Formula  Symmetry  Functional  Result
Ca2Cu4GaZn3  P-4m2  DFT-r2SCAN  Ca 3d PDOS at EF (states/eV/Ca atom) 0.50; Cu 3d PDOS at EF (states/eV/Cu atom) 0.087; Zn 3d PDOS at EF (states/eV/Zn atom) 0.008; Ga 4s PDOS at EF (states/eV/Ga atom) 0.040; Ga 4p PDOS at EF (states/eV/Ga atom) 0.75
Sc3Zr5  Cmmm  DFT-r2SCAN  Sc 3d PDOS at EF (states/eV/Sc atom) 0.94; Zr 4d PDOS at EF (states/eV/Zr atom) 1.39